Calculated properties

compound	case	method	remark	result
Al(CH₃CH(CH₂)CH₃)Cl* on Al-terminated NiAl(100)	-	rev-vdW-DF2	-	work function change on adsorption (one adsorbate per 1.0 nm²) -0.04 eV; highest harmonic wavenumber of the adsorbate 2998 cm-1
Zr(NMe2)4 adsorbed on bare TiN(111), ending in Ti	associative (non-dissociative) adsorption at 0.68 nm⁻²	r2SCAN+rVV10	the slab's magnetism is unchecked; the slab's magnetism is probably much exaggerated; at best metastable, as a reacted form is lower in r2SCAN+rVV10	work function change on adsorption -1.36 eV; magnitude of the adsorbate's Hirshfeld spin moment 0.76 μB
AlCl3 adsorbed on Al-terminated Al3Ta(110) precovered with 8.6 Cl per nm²	1.4 nm² cell	rev-vdW-DF2	the surface itself rearranges; the layer rearranges into a higher form than its reference, and a lower one may exist; an adsorbed state may be short-lived; the layer has a lower arrangement that the search missed; may include a further rebuilding of the surface	work function change on adsorption 0.34 eV; highest harmonic wavenumber of the adsorbate 530 cm-1